First-principles data

crystal; symmetry; case; theory; remark; result
AgAu5Sb; P4/mmm, No. 123; -; PET-OMat-S (machine-learned potential); -; formation energy per atom 0.00 eV/atom
VCoNiSi3; R3m; +2.25% uniaxial strain along [1-100]; GGA-PBEsol; -; average volume per atom 13.0 Å³ per atom
HfS6Zr; Pm, No. 6; -; AK13; -; 50th-percentile optical transition energy 5.821 eV
Al8AsP7; Fmm2, No. 42; -; MACE-MPA-0+D3(BJ) (machine-learned potential); -; formation energy per atom -0.57 eV/atom
C4H10; P2_1/c, No. 14; -3.6% biaxial strain in the (001) plane, other dimensions held; rVV10; doubtful: two programs disagree under rVV10; direction-averaged hole mass m_h (harmonic mean) 1.954 m₀
CoCu5Pt; R3m, No. 160; on the lattice of CoPtNi5; GGA-PBEsol; -; net spin moment 0.21 Bohr magnetons per atom
AlBaIrZr; F-43m, No. 216; -; HSE; -; calculated bandgap 0.34 eV
Bi3LiO8; C2/m, No. 12; -; SevenNet-0 (machine-learned potential); -; average volume per atom 15.2 Å³ per atom